DFT results

Calculations on GaIrZr4 in I422 with r2SCAN meta-GGA yield an electron-phonon resistivity at 300 K of 109.1 μΩ-cm. With DFT (PBEsol), we obtain for GaCuNb4C2 in P-6m2 an electron-phonon resistivity at 300 K of 68.8 μΩ-cm. With DFT (PBEsol), we obtain for Ti2HfC in P63/mmc (on the lattice of Ti2AlC) an electron-phonon resistivity at 300 K of 28.1 μΩ-cm. Calculations on RuIr3 in P4/mmm with DFT (PBEsol) yield an electron-phonon resistivity at 300 K of 5.8 μΩ-cm.